{"formula": "C8H6S2", "sg": "P21/c", "case": "+1.2% shear strain between [001] and [010]", "xc": "HSE06+D3(BJ)", "computed smallest direct gap [eV]": 3.511, "energy relative to the unstrained cell [meV/atom]": 0.039, "shear stress [GPa]": 0.073}
{"formula": "BaCdPCl", "sg": "R3m", "case": "on the lattice of BaSrPCl", "xc": "r²SCANh", "computed smallest direct gap [eV]": 1.877}
{"formula": "Sc2OS2", "sg": "P4/nmm", "case": "(001) biaxial strain, ε∥ = +3.6%, ε⊥ = 0", "xc": "HSEsol", "computed smallest direct gap [eV]": 1.039}
{"formula": "FeSi2", "sg": "Cmce", "case": "+3% biaxial strain in the (100) plane, other dimensions held", "xc": "PBEsol0", "computed smallest direct gap [eV]": 2.337, "energy relative to the unstrained cell [meV/atom]": 35.68, "mean in-plane stress, positive in tension [GPa]": 14.99, "measured": "unstrained FeSi2 (β, Cmce): smallest direct gap 0.87 eV (298 K, optical measurements)"}
{"formula": "C14H16Cl2N2O6", "sg": "P-1", "case": "P = 0.5 GPa", "xc": "HSE06+D3", "computed smallest direct gap [eV]": 2.537}
{"formula": "alpha-cesium perrhenate", "case": "P = 8 GPa", "xc": "GLLB-SC", "computed smallest direct gap [eV]": 6.523}
{"formula": "actinium(III) oxide (Ac2O3)", "sg": "P-3m1", "case": "(0001) in-plane biaxial strain of -1%", "xc": "HSE06", "computed smallest direct gap [eV]": 5.323, "energy relative to the unstrained cell [meV/atom]": 2.640, "mean in-plane stress, positive in tension [GPa]": -2.243}
{"formula": "cesium lead tribromide (CsPbBr3)", "sg": "P4/mbm", "case": "(001) in-plane biaxial strain of -1.2%", "xc": "PBEsol", "computed smallest direct gap [eV]": 1.502}